Calculated properties

Calculations on a Zn atom (bonded to 4 O; to 5 O without the defect; 3.92 Å from the defect) at an O vacancy (charge +2; the missing O was bonded to 1 In, 1 Ga and 1 Zn; nearest metals Zn at 1.9 Å, In at 2.2 Å, Zn at 2.5 Å, Ga at 3.1 Å and Zn at 3.4 Å) in a-InGaZnO₄ cooled at a rate of 270 × 10¹² K/s with LAK on r²SCAN geometries (remark: such values missed their lab check; a learned potential made the glass; includes a lasting rearrangement of the glass) yield a ⁶⁷Zn quadrupole coupling C_Q (eQV_zz/h) of 27.5 MHz.
Calculations on a C atom (in C8H25N4Ti; bonded to 3 H and N; one of 8 alike) of reacted Ti(NMe2)4 (turned into C8H25N4Ti (with H from the slab, on O)) on OH-terminated anatase TiO₂(001) (4.7 terminal OH nm⁻²) (adsorbate coverage of 0.78 per nm²) with r²SCAN+rVV10 (remark: the real surface's full reconstruction is left out; other products may be lower) yield a smallest bond length d(C–H) of 1.09 Å, a largest bonded C–H distance of 1.10 Å, an interatomic distance between bonded C and N atoms of 1.44 Å and a height along the surface normal, measured from the adsorbate-free slab's topmost heavy atom of 1.8 Å.
Calculations on the band of the Ga-N stretch of NH2 bonded to Ga (2 modes per cell) at the reacting site before the step N-H* + SiMe3(NMe2) → N-SiMe3* + HNMe2 on GaN(10-10), with one NH2 on each top Ga and one H on each top N (1.0 nm² cell) with PBEsol yield a d_avg of the bonds involved in the stretching mode of 1.894 Å.
Calculations on Fe_{La} in A-type La₂O₃ (charge +2, spin 7/2, about Cs symmetry, nucleus: O with 5 La at 2.64 to 2.78 Å and 3 O at 2.66 to 3.02 Å, 3.28 Å from the atom with the most spin, mean of 2 alike) with DD-PBE0 on HSE06 geometries yield a Fermi contact hyperfine coupling a_iso of ¹⁷O of -6.30 MHz, an A_dip(¹⁷O) (A∥ = A_iso + 2A_dip) of -17.1 MHz, a ¹⁷O NQCC of -14.4 MHz and a Voronoi atomic spin population ρ of 0.812 electrons.
With PBE0-D3(BJ)/SMD//B3LYP-D4, we obtain for the aqueous reaction H10F2N4Si4 (SMILES F[Si]1(F)N[SiH2]N[SiH2]N[SiH2]N1) + H2O → SiF2(OH)(NHSiH2NHSiH2NHSiH2NH2) (un-ionized molecules at 1 M in pure water, without explicit solvation) (remark: checked against only a few measurements) a reaction Gibbs energy Δ_rG at 25 °C of -22.9 kJ/mol.
Calculations on Al_{Zr}–W_{Hf} in ordered Hf₀.₅Zr₀.₅O₂ (Pc, #7) (polar orthorhombic phase, Hf and Zr in alternate (001) planes, charge -2, spin 3/2, about C1 symmetry, nucleus: Zr with 7 O at 2.02 to 2.41 Å, 3.06 Å from the atom with the most spin) with DD-PBE0 on HSE06 geometries (remark: hardly checked against measurements for such a metal; the isotropic part lacks core polarization) yield an axial hyperfine parameter b of ⁹¹Zr (defined by A∥ = a + 2b) of -1.03 MHz.
With HSE06-D3(BJ)//r²SCAN+rVV10, we obtain for the reaction Ga(C2H5)2* → GaC2H5* + H* + C2H4(g) (β-hydride elimination; the group's β H atom goes to a surface Ge atom that is three or more bonds from its site) at the two atoms of one dimer (Ge-Ga(C2H5)2 and Ge-H) on clean Si(001)-2×1 apart from a top layer of Ge (2.36 nm² supercell) (remark: its k-points omit Γ, so the gap may be too wide; the surface rearranged as it relaxed) a slab LUMO energy relative to vacuum after the reaction step (any gaseous product removed) of -3.97 eV.
Calculations on gaseous TaHF2 (name: difluorohydridotantalum) with G0W0@ωB97X-D3(BJ)//ωB97X-D3(BJ) (remark: not checked against measurements; a ground state's spin is unsure) yield a negative of the energy of occupied level 7 relative to vacuum, counted from the highest, degenerate levels grouped of 17.1 eV, a negative of the energy of occupied level 8 relative to vacuum, counted from the highest, degenerate levels grouped of 35.9 eV and a negative of the energy of occupied level 9 relative to vacuum, counted from the highest, degenerate levels grouped of 36.7 eV.
With G0W0@ωB97X-D3(BJ)//ωB97X-D3(BJ), we obtain for gaseous GeF(hmds) (name: (bis(trimethylsilyl)amido)fluorogermanium) (remark: not checked against measurements) a negative of the energy of occupied level 22 relative to vacuum, counted from the highest, degenerate levels grouped of 22.0 eV, a negative of the energy of occupied level 23 relative to vacuum, counted from the highest, degenerate levels grouped of 22.8 eV, a negative of the energy of occupied level 24 relative to vacuum, counted from the highest, degenerate levels grouped of 25.2 eV and a negative of the energy of occupied level 25 relative to vacuum, counted from the highest, degenerate levels grouped of 34.9 eV.
With r²SCAN+rVV10, we obtain for rock salt Zn0.67Mg0.33O with S on 2.08% of the anion sites (stress-free, one quasi-random Zn32Mg16O47S cell) a mean net Bader charge of Zn of 1.31 e, a mean net Bader charge of Mg of 1.75 e, a mean net Bader charge of O of -1.47 e and a mean net Bader charge of S of -1.03 e.
With ωB97X-D3(BJ), we obtain for the product-side complex on the gas-phase silylation pathway from HfI₄ + SiHCl₃ to Hf(SiCl₃)I₃ + HI (singlet state) a r_H–I (bond formed during the reaction) of 1.61 Å and a Mayer bond order of the H–I bond formed in the reaction of 0.95.
Calculations on an ordered monolayer of the thiol C7H8S (R-SH → RS* + H*, R = benzyl, H* on a surface anion) on bare monoclinic ZrO2(-111) with BEEF-vdW on rev-vdW-DF2 geometries (remark: this kind of calculation missed its lab check; at one density or more, protons moved, so the layer isn't quite the equation's product) yield a molecular surface concentration (2.25 or 4.51, whichever has the lower energy per molecule) of 2.25 molecules/nm².
Calculations on the reaction Te-O + NH3 → Te-NH2 + H-O of one molecule with one Te-O bond in glassy TeO₂ (in the product for a single 2.12 Å bond picked because its product lies low, with 4 O on the attacked Te and 2 Te on the leaving O at 141° to the bond) with r²SCAN+rVV10 (remark: a learned potential made the glass; other bonds change too) yield a QTAIM charge of the attacked Te center of 2.36 e, a q_Bader(leaving O) of -1.27 e, a QTAIM charge of the molecule's N atom of -1.30 e and a net Bader charge on the transferring H of 0.64 e.
With transition-state theory with Eckart tunneling on r²SCAN-D4//ωB97X-D3(BJ), we obtain for the protolytic elimination of HCl from MoCl₂F₂ + HF to form MoClF₃ in the gas phase (remark: the same calculation in ωB97M-V missed its lab check on rates) a log₁₀ of the second-order rate constant (cm³ molecule⁻¹ s⁻¹) in the infinite-pressure limit at 100 °C of -18.2, a log₁₀ of the second-order rate constant (cm³ molecule⁻¹ s⁻¹) in the infinite-pressure limit at 200 °C of -17.1, a log₁₀ of the second-order rate constant (cm³ molecule⁻¹ s⁻¹) in the infinite-pressure limit at 300 °C of -16.4 and a log₁₀ of the second-order rate constant (cm³ molecule⁻¹ s⁻¹) in the infinite-pressure limit at 400 °C of -15.8.
With harmonic transition-state theory on rev-vdW-DF2, we obtain for the reaction Ir(hfac)(CO)2* → Ir(CO)2* + hfac* on Ir(111) precovered with 7.4 Si per nm² (1.61 nm² cell, hfac: hexafluoroacetylacetonate) (remark: this method missed its lab check on clean surfaces' barriers; only an estimate, as no saddle converged; may be too fast, as any rise to the separated fragments isn't counted) a log10 of the reaction probability per gas-surface collision at 300 °C of 0.0.
Calculations on gaseous RhO(CH2CHCH2)(CO)2 with ωB97M-V//ωB97X-D3(BJ) (remark: a species has a lower, rearranged form) yield a ΔE_ST (triplet minus singlet) of 33.5 kJ/mol.
Calculations on Hf_{Ga} in ordered Ga₀.₈₇₅Al₀.₁₂₅As (F-43m, #216) (site 24g of an ordered alloy, 4 As neighbours, ⟨d⟩ = 2.46 Å) with DD-RSH-CAM (remark: spin-orbit coupling matters here, and is left out; less sure for a partly filled d or f shell; this method missed its lab check) yield a (1+/0) donor level above the valence band of 1.35 eV and a (1+/0) donor level below the conduction band of 0.35 eV.
Calculations on the band of the Hf-N stretch of N bonded to two C and Hf (mixed with the rock of CH3 bonded to C; the higher in wavenumber of 2 such; one mode per cell) at the reacting site after the step Ge-H* + Hf(NEtMe)4 → Ge-Hf(NEtMe)3* + HNEtMe on H-terminated Ge(100)-(2×1) (one H per dimer atom) (cell area 1.3 nm²) with r²SCAN+rVV10 (remark: the product may have lower forms) yield a portion of the band attributable to the stated motion of 29 %.
With r²SCAN+rVV10 on rev-vdW-DF2 geometries, we obtain for an ordered monolayer of the thiol C11H24S (R-SH → RS* + ½ H2, R = undecyl) on bare Rh(111) (remark: this kind of calculation missed its lab check) a most favourable monolayer density in terms of energy per molecule (of 4.02, 4.6 and 5.36) of 4.02 molecules/nm².
With r2SCAN, we obtain for Ca_{Sc} in cubic Sc₂O₃ (Ia-3, #206) (Wyckoff 8a site, 6-fold coordinated by O, mean neighbour distance 2.12 Å) an unpaired electron count at charge +1 of 0.0, an unpaired electron count at charge 0 of 1 and an unpaired electron count at charge -1 of 0.0.
With PBEsol, we obtain for the band of the rock of CH3 bonded to N (the 2nd highest in wavenumber of 4 such; one mode per cell) at the reacting site before the step NMe2* → MeN=CH2* + H* (earlier: NMe2 is adsorbed alone) on clean (110) surface of molybdenum (cell area 1.1 nm²) (remark: not checked against measurements) a surface-normal component of the infrared intensity per cell of 0.0 km/mol.
Calculations on the reaction Co(cyclo[C(CHCH3)CHCHCHCH])(EtCp)* → Co(EtCp)* + cyclo[C(CHCH3)CHCHCHCH]* on Si-terminated CoSi2(111) precovered with 16.1 Si per nm² (surface cell area 1.49 nm²) with harmonic transition-state theory on RPBE//rev-vdW-DF2 (remark: DFT didn't follow the whole path) yield a lg(k_fwd/s⁻¹) at 200 °C of -4.1, a lg(k_fwd/s⁻¹) at 300 °C of -0.9, a lg(k_fwd/s⁻¹) at 400 °C of 1.3 and a log10(k_rev/s⁻¹) at 300 °C, per site at unit coverages of -9.8.
Calculations on an In atom (bonded to 5 O at 2.11 to 2.22 Å) in amorphous oxide of In and Ga in the atomic ratio 1:1 (defect-free, melt-quenched sample 6) with r2SCAN (remark: such values missed their lab check, which had only other elements; a learned potential made the glass; the sign means little, as η is near 1) yield a C_Q(¹¹⁵In) of -198 MHz and a quadrupolar asymmetry parameter η_Q of 0.99.
Calculations on thermal ALD of Mo₂N by sequential Mo(CO)₆, then NH₃, then H₂ exposures on Mo/N-terminated β-phase Mo₂N(001) (doses: 10 Pa for 2 s then 100 Pa for 10 s then 100 Pa for 10 s, with 5 s purges) with a mean-field microkinetic model on rev-vdW-DF2 (worse than guessing on published processes) (remark: this model missed its lab check; the model lacks some of a nitride's states, so a lack of growth may be false; growth from the precursor alone may be false; the model has no sink for the precursor's carbon, so any that stays limits growth; saturation is unsure, as dense layers rebuild the surface; unlimited, CVD-like growth from an endless supply of gas, off the film's composition, with solid C favoured; the amount may depend on the film's assumed reach) yield a net GPC (Mo, 300 °C) of 41 atoms/nm² and a net GPC (N, 300 °C) of 41 atoms/nm².